compound; symmetry; case; method; remark; result
tetragonal WTiO4; I-4m2, #119; +1% isotropic strain within the (001) plane; GGA-PBE; -; volume 11 Å³ per atom
wurtzite-derived zinc silicon nitride; -; -; PBEsol+D3; -; volume 10 Å³ per atom
rhombohedral ordered LiTa0.5Nb0.5O3; R-3, #148; +1.5% isotropic strain within the (0001) plane; GGA-PBE; -; hole mass (harmonic mean over directions) 1.799 m_e
monoclinic Fe2CoCu; P2/m, #10; +3.6% biaxial strain in (001), no Poisson relaxation; LAK; -; "density of states within about 0.2 eV of the Fermi level 0.656 states/eV per atom; mean Fermi velocity 3.765 10⁵ m/s; spin polarisation near the Fermi level -61.50 %; largest spin moment on one atom 3.063 μB"
monoclinic ordered MoS1.25Se0.25Te0.5; Cm, #8; -1.5% isotropic strain within the (100) plane; SCAN; -; computed band gap 0.6 eV
trigonal ordered Ge0.5Sn0.5TaC; P3m1, #156; -0.5% isotropic strain within the (0001) plane; GGA-PBE; -; "density of states within about 0.2 eV of the Fermi level 0.505 states/eV per atom; energy relative to the unstrained cell 0.527 meV/atom; mean in-plane stress, positive in tension -1.118 GPa"
tetragonal Fe3PtNi; P4mm, #99; +2.4% [001] uniaxial strain, lateral dimensions fixed; GGA-PBEsol; doubtful; "density of states within about 0.2 eV of the Fermi level 0.789 states/eV per atom; spin polarisation near the Fermi level -48.28 %; energy relative to the unstrained cell 5.420 meV/atom"
orthorhombic In2GaP3; Imm2, #44; -; r2SCAN meta-GGA; -; computed smallest direct gap 1.274 eV